Calculated properties

With rigid-ion Morse (force field), we obtain for Sr2ZrTiO6 (Amm2) (started as Amm2) (remark: doubtful) a frequency of the lowest Γ-point optical mode (negative values denote imaginary frequencies) of 93.26 cm^-1.
With LDA, we obtain for B2NP (P-6m2, No. 187) a B_0 of 98 GPa.